Co diffusion along the (11-24)[1-100] symmetric tilt grain boundary in hcp Ru
functional: DFT-r2SCAN
remark: this method missed its lab check
migration barrier of the pair of substitutional Co and a vacancy on Ru sites (along [1-100]): 1.91 eV
migration barrier of the pair of substitutional Co and a vacancy on Ru sites (along [22-4-3]): 1.60 eV
migration barrier of the Co interstitial or interstitialcy (along [1-100]): 2.23 eV
migration barrier of the Co interstitial or interstitialcy (along [22-4-3]): 1.92 eV